Calculated properties

InGaZnO4 (P2/m), Sn on In's site next to interstitial O, Ga and Zn ordered in rows, charge +1, on the In site with 6 O at 2.15 to 2.21 Å and the O site with 1 Ga at 1.94 Å and 3 In at 2.21 to 2.23 Å, atom: O with 1 O at 1.45 Å, 1 Ga at 1.91 Å and 1 In at 2.18 Å, part of the defect; DFT (r2SCAN); Bader charge of O (ground state) -0.68 e
pre-reactive complex for gas-phase ligand exchange between In(CH₃)₃ and SiH₃N(CH₃)₂ to give In(N(CH₃)₂)(CH₃)₂ and SiH₃CH₃, spin-zero state; ωB97X-D3(BJ); In-C distance (bond that the reaction breaks) 2.17 Å; In-C Mayer bond order (bond that the reaction breaks) 1.04; Si-N distance (bond that the reaction breaks) 1.76 Å; Si-N Mayer bond order (bond that the reaction breaks) 0.94; In-N distance (bond that the reaction forms) 2.42 Å; In-N Mayer bond order (bond that the reaction forms) 0.19
CH₂CCH* dissociation to CHCCH* + H* on Si-terminated IrSi(011) (cell axes ordered b < a < c); rev-vdW-DF2 (remark: this method missed its lab check); activation barrier from the adsorbed reactant 1.21 eV
surface-fluorinated (1̄11)-oriented monoclinic HfO₂ (fluorine areal density 18.3 nm⁻²), C atom (bonded to 3 H and Si; one of 3 alike) of intact adsorbed SiMe3(NMe2), surface coverage 0.76 nm⁻²; r2SCAN on r2SCAN+rVV10 geometries (remark: the surface is metastable, as it has a lower form; a bond of the surface opens); Bader charge of C (ground state) -0.85 e; Bader charge of C (with the core hole, counting its charge) -1.42 e; adsorbate's gain of Bader electrons with the core hole (which overstates the charge transfer) 0.06; range of the initial-state C 1s shifts over the like atoms (highest less lowest) 0.22 eV